[r2SCAN ΔSCF on r2SCAN+rVV10 geometries] Mo(110), with half a layer of O in threefold hollows (2×1), surface Mo atom (bonded to 2 O and 10 Mo, and to Cl of the adsorbate; 1.1 Å below the adsorbate-free surface's top heavy atom; one of 2 alike) beside intact adsorbed MoCl5, coverage 0.89 per nm² (remark: its lab check passed, but had no case like this; partly dissociated, with a bond stretched by over 18%; at best metastable, as a reacted form is lower): core-level Mo 3d5/2 binding energy (from the Fermi level, calibrated to one measured line) = 228.34 eV, core-level Mo 3d5/2 binding-energy shift (relative to the substrate's own line) = 0.45 eV, initial-state part of the Mo 3d5/2 shift (relative to the substrate's own line) = 0.52 eV, final-state (screening) part of the Mo 3d5/2 shift (relative to the substrate's own line) = -0.07 eV